First-principles data

| compound | case | method | remark | zero phonon line (hole capture at charge -1) [eV] | relaxation energy (hole capture at charge -1) [eV] | mean phonon energy (hole capture at charge -1) [meV] | lower bound on the Huang Rhys factor (hole capture at charge -1) | classical barrier to nonradiative capture (hole capture at charge -1) [eV] | emission width at 300 K (hole capture at charge -1) [eV] |
|---|---|---|---|---|---|---|---|---|---|
| sinoite (Si2ON2) | interstitial P | r²SCAN with HSE06 band edges | a lower state may be missing | 3.47 | 1.07 | 67 | 15.8 | 1.36 | 0.68 |